Q: What does MACE-MPA-0 (machine-learned potential) give for Ni2AuSn [Fm-3m]?
A: The volume is 14.8 Å³ per atom.

Q: What does r2SCAN give for BaWO<sub>3</sub> [Pm-3m]?
A: The bulk modulus is 206 GPa.

Task: estimate the PBEsol result for Sr<sub>2</sub>SnMnO<sub>6</sub> [P-3m1] (remark: not the ground state).
Answer: calculated band gap 1.32 eV

Task: estimate the PBE+U result for Na<sub>2</sub>CoNiF<sub>6</sub> [C2].
Answer: magnetic moment 0.00 μB per atom